Computed values

PdKRbP2 (Cmcm) / r²SCAN / calculated least direct gap: 1.37 eV
Na2HfSe3 (C2/m), gap: G0W0 / the Bethe-Salpeter equation (on r2SCAN's bands, from G0W0's gap) / calculated photon energy of the first bright exciton (counted from G0W0's gap): 3.06 eV
BiI3 (bismuth triiodide) (P6322) / r2SCAN+rVV10 / calculated band gap: 1.62 eV; vs measured: BiI3 (trigonal layered, R-3): band gap 1.73 eV (bulk)
LuSeO3F (P21/m) / r2SCAN+rVV10 / net moment: 0.00 μB/atom